Simulation summary

surface-hydroxylated m-HfO$_{2}$(001) (7.6 OH_br/nm²), surface O atom (bonded to H and 2 Hf; 0.2 Å below the adsorbate-free surface's top heavy atom) beside reacted NF3 (split into NO (with O from the slab, on O) and 3 × F (on Hf)), coverage 0.95 per nm² / r²SCAN ΔSCF on r²SCAN+rVV10 geometries (remark: its lab check passed, but had no case like this; other products may be lower) / binding energy E$_{b}$ of the oxygen 1s level with respect to the vacuum level of the surface without adsorbates (calibrated to one measured line): 537.52 eV / O 1s binding energy shift relative to the substrate peak: 2.22 eV / O 1s XPS shift due to initial-state effects, measured from the substrate's own peak: 1.01 eV / screening component of the substrate-referenced oxygen 1s binding-energy shift: 1.21 eV